{"compound": "LaNaO₆Ti₂", "space_group": "R3", "method": "SevenNet-0+D3(BJ) (machine-learned potential)", "remark": "without LO-TO splitting", "top optical phonon [cm⁻¹]": 799}
{"compound": "Al₄AsGa₂Sb₅", "space_group": "P3m1", "method": "DFT (PBEsol)", "remark": "without LO-TO splitting", "top optical phonon [cm⁻¹]": 351}
{"compound": "Y2AlSi", "space_group": "Amm2", "method": "MACE-MPA-0 (machine-learned potential)", "remark": "without LO-TO splitting", "top optical phonon [cm⁻¹]": 312}
{"compound": "BaPb2Te2Se", "space_group": "Immm", "method": "PET-OMat-S (machine-learned potential)", "remark": "without LO-TO splitting", "top optical phonon [cm⁻¹]": 119}
{"compound": "Y2ScAlO6", "space_group": "C2/m", "method": "SevenNet-0+D3(BJ) (machine-learned potential)", "remark": "without LO-TO splitting", "top optical phonon [cm⁻¹]": 714}
{"compound": "Pt4GeS5", "space_group": "R-3m", "method": "PET-OMat-S (machine-learned potential)", "remark": "without LO-TO splitting", "top optical phonon [cm⁻¹]": 254}
{"compound": "Au₄Pt₄Zr", "space_group": "I4/mmm", "method": "EAM (force field)", "remark": "without LO-TO splitting", "top optical phonon [cm⁻¹]": 160}
{"compound": "PtTa₂", "space_group": "I4/mcm", "method": "PET-OMat-S (machine-learned potential)", "remark": "without LO-TO splitting", "top optical phonon [cm⁻¹]": 263}